Computed values

Y3ScSb3Te in Amm2 by SG4 (remark: doubtful: it includes the strain energy of another functional's geometry) -> mixing energy relative to Sc4Sb3Te and Y4Sb3Te in the Cmmm structure 12.54 meV atom⁻¹